Simulation summary

wolframite InO4Ta [P2/c], point defect Ge_Ta, 1 out of 4 by TPSS -> total magnetic moment per cell 1 Bohr magnetons, maximum spin magnetic moment on a single atom 0.281 Bohr magnetons
manganese palladium nitride Mn2PdN [C2/m], point defect C_N, 1 out of 8 by HSE -> total magnetic moment per cell 0.579 Bohr magnetons, maximum spin magnetic moment on a single atom 3.648 Bohr magnetons
cadmium mercury zinc sulfide CdHg3Zn4S8 [P3m1], neutral point defect V_Zn (site 4 of 4), 48-site supercell by GGA-PBEsol (remark: doubtful: the moment doesn't fit the electron count, so bands are partly filled on this k-mesh) -> total magnetic moment per cell 0.681 Bohr magnetons, maximum spin magnetic moment on a single atom 0.075 Bohr magnetons
indium aluminum nitride In2AlN3 [Cm], neutral point defect V_In (site 2 of 4), 36-site supercell by DFT-LDA -> total magnetic moment per cell 2.97 Bohr magnetons, maximum spin magnetic moment on a single atom 0.727 Bohr magnetons
magnesium silicide Mg2Si [Fm-3m], point defect Co_Mg, 1 out of 16 by GAM (remark: doubtful: the moment doesn't fit the electron count, so bands are partly filled on this k-mesh) -> total magnetic moment per cell 0.703 Bohr magnetons, maximum spin magnetic moment on a single atom 0.924 Bohr magnetons
vanadium aluminum oxide VAl4O7 [Cmcm], neutral point defect Vac_Al (site 2 of 2), 48-site supercell by GGA-PBEsol -> total magnetic moment per cell 9 Bohr magnetons, maximum spin magnetic moment on a single atom 2.180 Bohr magnetons
ilmenite CdO3Sn, point defect Fe_Sn, 1 out of 8 by GGA-PBEsol -> total magnetic moment per cell 3.926 Bohr magnetons, maximum spin magnetic moment on a single atom 3.038 Bohr magnetons
Hf2SSe3 [P3m1], point defect Ta_Hf (next to 3 S and 3 Se), 1 out of 8 by rev-vdW-DF2 (remark: doubtful: the moment doesn't fit the electron count, so bands are partly filled on this k-mesh) -> total magnetic moment per cell 0.737 Bohr magnetons, maximum spin magnetic moment on a single atom 0.312 Bohr magnetons
Ba3Ge2MnO8 [P-3m1], neutral point defect Mn_Ge, 28-site supercell by LDA+U -> total magnetic moment per cell 13 Bohr magnetons, maximum spin magnetic moment on a single atom 4.521 Bohr magnetons
sodium thallium iron oxide Na2TlFeO4 [P2/m], neutral point defect V_O (6-fold site), 32-site supercell by MVS -> total magnetic moment per cell 0.000 Bohr magnetons, maximum spin magnetic moment on a single atom 4.110 Bohr magnetons
MgMnO6Te [P312], neutral point defect Mn_i, 27-site supercell by r²SCAN (remark: not the ground state) -> total magnetic moment per cell 10 Bohr magnetons, maximum spin magnetic moment on a single atom 2.569 Bohr magnetons
zinc titanium nitride ZnTiN2 [I-42d], neutral point defect V_Zn, 40-site supercell by AM05 -> total magnetic moment per cell 1.996 Bohr magnetons, maximum spin magnetic moment on a single atom 0.276 Bohr magnetons
Hg3SeTe2 [P3m1], point defect Sb_Te (site 3 of 4), 1 out of 16 by GGA-PBEsol (remark: doubtful: the moment doesn't fit the electron count, so bands are partly filled on this k-mesh) -> total magnetic moment per cell 0.713 Bohr magnetons, maximum spin magnetic moment on a single atom 0.095 Bohr magnetons
BaFeIO6 [P312], neutral point defect V_O, 27-site supercell by GGA-PBEsol (remark: not the ground state) -> total magnetic moment per cell 15 Bohr magnetons, maximum spin magnetic moment on a single atom 3.841 Bohr magnetons
2H-WTe2 [P63/mmc], As substituting for W, 1 in 8 by HISS (remark: doubtful) -> total magnetic moment per cell 0.500 Bohr magnetons, maximum spin magnetic moment on a single atom 0.599 Bohr magnetons
SrCrF5 [C2/c], neutral F vacancy (site 1 of 3), 28-atom cell by GGA-PBEsol -> total magnetic moment per cell 13 Bohr magnetons, maximum spin magnetic moment on a single atom 2.711 Bohr magnetons
AsFeHLiO5 [P-1], point defect Mg_Li, 1 out of 4 by GGA-PBEsol (remark: not the ground state) -> total magnetic moment per cell 19 Bohr magnetons, maximum spin magnetic moment on a single atom 3.870 Bohr magnetons
S6Se2Sn3V [Cm], neutral point defect Cu_i, 24-site supercell by r²SCAN+D3(BJ)-ATM -> total magnetic moment per cell 3 Bohr magnetons, maximum spin magnetic moment on a single atom 1.572 Bohr magnetons
ZnGeO3 [Pnma], Co substituting for Ge, 1 in 8 by GGA-PBEsol -> total magnetic moment per cell 1 Bohr magnetons, maximum spin magnetic moment on a single atom 0.672 Bohr magnetons
stannite Cu2HgS4Sn, point defect Co_Hg, 1 out of 4 by GGA-PBEsol (remark: doubtful: the moment doesn't fit the electron count, so bands are partly filled on this k-mesh) -> total magnetic moment per cell 2.852 Bohr magnetons, maximum spin magnetic moment on a single atom 1.914 Bohr magnetons
WCrFeAl intermetallic [F-43m], point defect Ga_Al, 1 out of 8 by r²SCAN (remark: doubtful) -> total magnetic moment per cell 8.048 Bohr magnetons
cesium cadmium chloride Cs3CdCl5 [I4/mcm], neutral point defect V_Cs (8-fold site), 36-site supercell by GGA-PBEsol -> total magnetic moment per cell 1 Bohr magnetons, maximum spin magnetic moment on a single atom 0.260 Bohr magnetons
magnesium vanadium oxide MgVO3 [Cmcm], point defect Sb_Mg, 1 out of 6 by v2-sregTM -> total magnetic moment per cell 6.998 Bohr magnetons, maximum spin magnetic moment on a single atom 1.729 Bohr magnetons
cubic perovskite O3SiSr, point defect Ir_Sr, 1 out of 8 by rev-vdW-DF2 -> total magnetic moment per cell 3.002 Bohr magnetons, maximum spin magnetic moment on a single atom 2.358 Bohr magnetons